{"formula": "gas-phase reaction AlH(CH3)2 + HCOOH → AlH(HCOO)(CH3) + CH4", "xc": "ωB97M-V//ωB97X-D3(BJ)", "molar reaction enthalpy ΔrH at T = 298 K [kJ mol⁻¹]": -210.7, "ΔG_rxn (100 °C, 1 bar) [kJ mol⁻¹]": -193.1, "ΔG_rxn (200 °C, 1 bar) [kJ mol⁻¹]": -188.9, "ΔG_rxn (300 °C, 1 bar) [kJ mol⁻¹]": -184.6, "ΔG_rxn (400 °C, 1 bar) [kJ mol⁻¹]": -180.4}
{"formula": "InP (space group F-43m) doped with 3.1×10²⁰ cm⁻³ Be occupying 1.56% of the In sublattice", "case": "periodic array of neutral dopants, at the undoped r2SCAN+rVV10 lattice, no spin-orbit coupling", "xc": "TASK on r2SCAN geometries", "remark": "not checked against measurements", "Fermi level depth below the valence band maximum (undoped host, rigid-band approximation, same hole concentration) [eV]": 0.116, "DOS(EF) of the pristine host under equivalent rigid-band hole doping [per eV per cm³]": 4e+21}
{"formula": "(Ga, La)-codoped w-AlN with Ga on 4.17% and La on 4.17% of cation sites", "case": "stress-free, one quasi-random Al44Ga2La2N48 cell", "xc": "DFT (LDA)", "remark": "the same calculation in r2SCAN+rVV10 missed its lab check", "electromechanical coupling factor kt² [%]": 7.5}
{"formula": "gaseous RuH2F", "case": "name: fluorodihydridoruthenium", "xc": "CCSD(T)//ωB97X-D3(BJ)", "remark": "not checked against measurements; a species has a lower, rearranged form", "vertical ionization potential [eV]": 9.28, "adiabatic ionization energy (rearranged cation) [eV]": 8.24, "vertical electron affinity [eV]": 1.42, "adiabatic electron affinity [eV]": 2.19}
{"formula": "O4SiZr", "sg": "#141", "case": "(H_{i} + H_{i}) complex, in its lowest form at each charge", "xc": "DFT (r2SCAN)", "remark": "the pair may not be bound; not checked against measurements", "lowest eigenvalue of the elastic dipole tensor in charge state -2, with the Fermi level at the VBM (positive for lattice expansion) [eV]": 4.5, "middle of the three eigenvalues of the elastic dipole P, charge state q = -2, Fermi level pinned at the VBM, P > 0 for expansion [eV]": 10.8, "highest elastic dipole principal value for the defect with charge -2, Fermi level at the top of the valence band (expansion positive) [eV]": 14.4}
{"formula": "amorphous Si3N4 with 4.3 NH2/nm² and 4.3 NH/nm²", "case": "band of the symmetric N-H stretch of NH2 bonded to Si (3 modes per cell), 1.2 nm² cell", "xc": "DFT-PBEsol", "remark": "not checked against measurements; one small patch, and a learned potential made the glass", "IR intensity per cell with the field normal to the surface [km/mol]": 8.7}
{"formula": "polar dissociation of an isolated MoClI molecule to MoCl⁺ and I⁻ by electron impact", "xc": "PBE0-D3(BJ)//ωB97X-D3(BJ)", "remark": "not checked against measurements", "0 K thermochemical threshold energy [eV]": 7.83}
{"formula": "wurtzite OZn", "case": "(In_{Zn} + V_{Zn}) complex, charge +1, spin 1, about Cs symmetry, nucleus: Zn with 4 O at 1.94 to 2.00 Å, 2.0 Å from the atom with the most spin, mean of 2 alike, the higher in isotropic coupling's size of 2 such", "xc": "r2SCAN on HSE06 geometries", "remark": "the isotropic part lacks core polarization", "a_iso(⁶⁷Zn) [MHz]": -10.7, "axial hyperfine parameter b(⁶⁷Zn) (where A∥ = a + 2b) [MHz]": -1.24}
{"formula": "the gas-phase reaction CH3F → CHF + H2", "xc": "ωB97M(2)//ωB97M-V", "remark": "the same calculation in ωB97M-V missed its lab check on main-group barriers", "one-step enthalpy of activation, 298 K [kJ mol⁻¹]": 407.1}
{"formula": "AB-type thermal ALD process for Ir on Ir(211) (A = Ir(butadiene)Cp, B = H2)", "case": "doses: 10 Pa for 2 s then 100 Pa for 10 s, with 5 s purges", "xc": "a mean-field microkinetic model on optB88-vdW//rev-vdW-DF2 (worse than guessing on published processes)", "remark": "this model missed its lab check; every site acts as a step edge in the model; the precursor already loosens a ligand as it lands; the model has no sink for the precursor's carbon, so any that stays limits growth; self-limited growth", "net Ir deposition per ALD cycle at 100 °C [atoms/nm²]": 4.6, "net Ir deposition per ALD cycle at 300 °C [atoms/nm²]": 17, "net Ir deposition per ALD cycle at 400 °C [atoms/nm²]": 9.5}
{"formula": "*CH3I → *CH3 + *I over Mo(321)", "xc": "harmonic transition-state theory on rev-vdW-DF2", "remark": "this method missed its lab check on barriers", "log10 kf(200 °C) in s⁻¹": 11.8, "log10 kf(300 °C) in s⁻¹": 11.9, "log10 kf(400 °C) in s⁻¹": 12.0, "log10 of the reverse rate constant in s⁻¹ at 300 °C, per site at unit coverages": -8.8, "base-10 logarithm of the reactive sticking coefficient at 300 °C": 0.0}
{"formula": "CH3 on the nitrogen site in freestanding monolayer h-BN", "xc": "r2SCAN+rVV10", "remark": "the same atoms are lower as another defect; the conduction band edge is a weakly bound state; such values missed their lab check", "(2+/0) CTL below the CBM [eV]": 6.50, "(0/2−) CTL below the CBM [eV]": -0.10}
{"formula": "*CH2COH → *CHCOH + *H over Ni(111)", "xc": "rev-vdW-DF2", "remark": "not checked against measurements", "reaction energy relative to isolated adsorbed species, without coadsorbate interactions [eV]": -0.63}
{"formula": "baddeleyite-type (P21/c) HfO2 with 1.56% of O sites left empty and no charge compensation of the vacancies", "case": "clamped to the polar phase's (001) plane at +2% biaxial strain, in its own lowest orientation, Hf32O63 cell", "xc": "DFT-PBEsol", "remark": "not checked against measurements", "smallest pseudocubic lattice constant [Å]": 5.114, "intermediate edge length of the pseudocubic cell [Å]": 5.117, "pseudocubic long-axis length [Å]": 5.331}
{"formula": "Sn-doped monoclinic Hf0.5Zr0.5O2 (P21/c) with 6.25% of cation sites doped and uncompensated O vacancies on 3.12% of O sites", "case": "stress-free, one quasi-random Hf15Zr15Sn2O62 cell", "xc": "DFT-PBEsol", "remark": "not checked against measurements", "relative energy with respect to the ferroelectric Pca2_1 phase [meV per formula unit]": -34.5}
{"formula": "threefold-coordinated C atom on a top-layer Si site (three C neighbors, one dangling bond) near the polar 4H-SiC/SiO2 interface in model 4", "case": "0.9 Å into the 4H-SiC from interface 1, the Si face, (0001), of 4H-SiC against SiO2, total charge 0, reaction: C• + H2S → C-SH + H", "xc": "r2SCAN + harmonic transition-state theory", "remark": "one path at one site in one model; the released atom ends up bonded, not free; only H's modes are counted; no tunnelling; not checked against measurements", "kH/kD for the forward reaction at 125 °C": 4.7, "kH/kD for the forward reaction at 400 °C": 2.5, "reverse H/D kinetic isotope effect at 125 °C": 3.9, "reverse H/D kinetic isotope effect at 400 °C": 2.2}